First-principles data

## hydroxylated monoclinic HfO2(-111), with 2.3 terminal OH and 2.3 bridging OH per nm², after adding 3.1 HF per nm², one impact of a neutral 25 eV Ar atom, incident along the normal, on a line that passes 0.31 Å from Hf 2.1 Å below the top and 1.68 Å from O 1.6 Å below the top, slab at 0 K, depths below the host's highest atom, negative above it
r²SCAN molecular dynamics results
remark: one trajectory, not a mean
potential energy gained by the system at time 39.6 fs: 4.11 eV
potential energy gained by the system at time 48.6 fs: 4.77 eV
potential energy gained by the system at time 57.6 fs: 6.73 eV
potential energy gained by the system at time 66.6 fs: 8.24 eV
potential energy gained by the system at time 75.6 fs: 8.19 eV
potential energy gained by the system at time 84.6 fs: 7.87 eV

## ferroelectric lithium tantalate, Sr at the Ta position, best-case growth conditions for incorporation, μ_Sr = -6.01 eV and μ_Ta = -8.51 eV with the elemental standard states as zero
r²SCAN with HSE06 band edges + a polaron self-interaction correction results
remark: not converged with the cell's size; not checked against measurements
energy of formation for net charge -2 with the electron chemical potential at the VBM: 9.82 eV